Calculated properties

rSCAN gives BaO<sub>6</sub>SnTi<sub>2</sub> (space group I4mm) a hole effective mass (harmonic mean over directions) of 1.161 m0.